Simulation summary

| Formula | Case | Theory | Remark | Shortest edge of the pseudocubic cell [Å] | Middle edge of the pseudocubic cell [Å] | Longest edge of the pseudocubic cell [Å] |
|---|---|---|---|---|---|---|
| P42/nmc polymorph of ZrO2 with an overall cation-site Y occupancy of 6.25%, a compensating O-site vacancy fraction of 1.56% and the dopants ordered to fill contiguous cation planes one at a time, perpendicular to the polar polymorph's c axis | variable-cell relaxation to zero stress, Zr30Y2O63 supercell | HSE06 | not checked against measurements | 5.090 | 5.094 | 5.184 |
| 12.5 cat.% Mo-doped tetragonal Hf0.5Zr0.5O2 (P42/nmc) with compensating vacancies on 6.25% of cation sites | σ = 0, single SQS configuration, Zr14Hf12Mo4O64 | LDA | not checked against measurements; the tetragonal cell is distorted, and is tetragonal only on average | 5.020 | 5.025 | 5.172 |